Within SG4, a film, in (010) orientation, of In$_5$Ge (about 8 Å thick, with Ga for the outermost In) (remark: doubtful) is found to have a D(E) averaged from about 0.2 eV below to about 0.2 eV above E$_F$ of 0.418 states/eV per atom.

The (100) surface of V$_5$Au (Cmmm) (6.5 Å film) was studied in mBEEF, where its D(E) averaged from about 0.2 eV below to about 0.2 eV above E$_F$ equals 1.343 states/eV per atom.

Within SCAN+rVV10, the (10$\bar{1}$0) surface of Y$_3$Rh$_2$PdIn$_3$ (P$\bar{6}$2m) (19.4 Å film) is found to have a D(E) averaged from about 0.2 eV below to about 0.2 eV above E$_F$ of 0.671 states/eV per atom.

The (100) surface of SrZnIn2Sn (I4mm) (7.1 Å film) was studied in r²SCAN+D3(BJ) (remark: doubtful), where its D(E) averaged from about 0.2 eV below to about 0.2 eV above E$_F$ equals 0.409 states/eV per atom.